When Y2Ir3Cu (R-3m) is calculated with OFR2 (remark: doubtful: it includes the strain energy of another functional's geometry), the E_f is -0.7 eV atom⁻¹.
We ran SevenNet-0 (machine-learned potential) on NiCaN (P4_2/mmc, no. 131) and found that its E_f is -0.7 eV atom⁻¹.
We ran hybrid DFT (HSE06) on SrHfF6 (R-3m) (remark: doubtful: it includes the strain energy of another functional's geometry) and found that its E_f is -4.0 eV atom⁻¹.
When InGaSb (P63/mmc) is calculated with DFT (PBEsol), the E_f is 0.0 eV atom⁻¹.
We ran SevenNet-l3i5 (machine-learned potential) on Ga2AlPAs2 (I-4m2, no. 119) and found that its E_f is -0.4 eV atom⁻¹.
When SnMn4Sr4Ge3 (I4mm, no. 107) is calculated with hybrid DFT (HSE06) (remark: not the ground state; doubtful), the E_f is -0.5 eV atom⁻¹.
When Y3PdLiAg (I4/mmm) is calculated with DFT (r2SCAN), the E_f is -0.4 eV atom⁻¹.
When MgS2O6 (R3, no. 146) is calculated with PBEsol+D3(BJ), the E_f is -1.7 eV atom⁻¹.
When AlV6Ge (Amm2, no. 38) is calculated with r2SCAN+rVV10 (remark: doubtful: it includes the strain energy of another functional's geometry), the E_f is -0.3 eV atom⁻¹.
When TlBa2RbI6 (R3, no. 146) is calculated with DFT (r2SCAN), the E_f is -1.9 eV atom⁻¹.
When FeNaI4 (I-4, no. 82) is calculated with MACE-MPA-0 (machine-learned potential) (remark: not the ground state; doubtful: it relaxed to a cell whose proportions differ from the given one's by over 8%), the E_f is -0.7 eV atom⁻¹.
We ran DFT (PBEsol) on Hg2CdMg2Te5 (R3m, no. 160) and found that its E_f is -0.5 eV atom⁻¹.
When TaRhCu2 (I4/mmm) is calculated with SCAN, the E_f is -0.2 eV atom⁻¹.
We ran DFT (LDA) on GaCr2C (R3m, no. 160) (remark: doubtful: it includes the strain energy of another functional's geometry) and found that its E_f is -0.2 eV atom⁻¹.
When Bi3Al5Se3 (Pmm2, no. 25) is calculated with SevenNet-l3i5 (machine-learned potential), the E_f is -0.3 eV atom⁻¹.
When Cu4AuLi5 (Cmmm, no. 65) is calculated with PET-OMat-S (machine-learned potential), the E_f is -0.2 eV atom⁻¹.
We ran DFT (LDA) on CdMg3TeS3 (R3m, no. 160) and found that its E_f is -1.1 eV atom⁻¹.
We ran DFT (LDA) on Ti2SnS3Se3 (P3m1) (remark: doubtful: it includes the strain energy of another functional's geometry) and found that its E_f is -1.0 eV atom⁻¹.
We ran DFT (PBEsol) on Pd2Zr3Hf (P4mm, no. 99) and found that its E_f is -0.5 eV atom⁻¹.
We ran DFT (r2SCAN) on WVSr2O6 (Fm-3m, no. 225) (remark: not the ground state; doubtful) and found that its E_f is -2.9 eV atom⁻¹.
We ran r2SCAN+D3(BJ)-ATM on Bi5AlIn4 (I-4, no. 82) (remark: doubtful: it includes the strain energy of another functional's geometry) and found that its E_f is 0.0 eV atom⁻¹.
We ran DFT (r2SCAN) on Zn5SeTe4 (R3m, no. 160) and found that its E_f is -0.6 eV atom⁻¹.
We ran hybrid DFT (HSE06) on InMgNb4Hf4 (Cmmm, no. 65) and found that its E_f is -0.1 eV atom⁻¹.
When NiSc2P (Amm2, no. 38) is calculated with RPA@r2SCAN, the E_f is -1.1 eV atom⁻¹.